Simulation summary

Formula; Space group; Functional; Result
CaYbI4; C2/m; r²SCAN+rVV10 shifted to the HSE06 gap; "index of refraction for 589 nm light polarized perpendicular to the bc-plane 1.90; index of refraction along b at a wavelength of 589 nm 1.98; refractive index for 589 nm light polarised parallel to the c-axis 1.98"
BaSrAsH; P6_3mc; r²SCAN+rVV10 shifted to the HSE06 gap; "ordinary index no at 589 nm (E ⊥ c) 2.70; refractive index for 589 nm light polarised parallel to the c-axis 2.79"
Li2TlCuCl4; Cmcm; r²SCAN shifted to the HSE06 gap; "real part of the refractive index for E ∥ a at 589 nm 2.01; index of refraction along b at a wavelength of 589 nm 2.03; refractive index for 589 nm light polarised parallel to the c-axis 1.91"
C14H10N2O4PtS4; P-1; r²SCAN+rVV10 shifted to the HSE06 gap; "refractive index (589 nm, 49° from c) 1.71; refractive index at 589 nm for light polarized at 31° to b 2.16; refractive index (589 nm, 57° from c) 2.81"
Ba2Sr(BO3)2; R-3m; r²SCAN shifted to the HSE06 gap; "ordinary index no at 589 nm (E ⊥ c) 1.80; refractive index for 589 nm light polarised parallel to the c-axis 1.72"
RbCdGeP2; P-1; r²SCAN+rVV10 shifted to the HSE06 gap; "index of refraction for 589 nm light polarized perpendicular to the bc-plane 2.98; refractive index (589 nm, 18° from c) 3.43; index of refraction along b at a wavelength of 589 nm 3.49"
HfV(PO4)3; R3c; r²SCAN shifted to the HSE06 gap; "ordinary index no at 589 nm (E ⊥ c) 2.19; refractive index for 589 nm light polarised parallel to the c-axis 2.10"
Ag5Al2F12; C2/m; r²SCAN shifted to the HSE06 gap; "refractive index at 589 nm nearly normal to the ac plane 2.68; refractive index (589 nm, 6° from c) 1.82; principal refractive index at 589 nm (axis close to the bc-plane normal) 2.34"
NiB2S4O16; C2/c; r²SCAN+U shifted to the HSE06 gap; "refractive index (589 nm, 24° from c) 1.60; n(589 nm) at 12° from the a axis 1.61; index of refraction along b at a wavelength of 589 nm 1.63"
K2Zn(NH2)4; P-1; r²SCAN shifted to the HSE06 gap; "n(589 nm) at 34° from the a axis 1.61; refractive index (589 nm, 30° from c) 1.63; refractive index at 589 nm nearly normal to the ac plane 1.68"
BiSe2; C2/m; r²SCAN+rVV10 shifted to the HSE06 gap; "index of refraction along b at a wavelength of 589 nm 4.41; refractive index (589 nm, 52° from c) 4.45; n(589 nm) at 15° from the a axis 4.89"
Ca4BiI5; C2/m; r²SCAN+rVV10 shifted to the HSE06 gap; "refractive index (589 nm, 47° from c) 2.32; n(589 nm) at 33° from the a axis 2.34; index of refraction along b at a wavelength of 589 nm 2.49"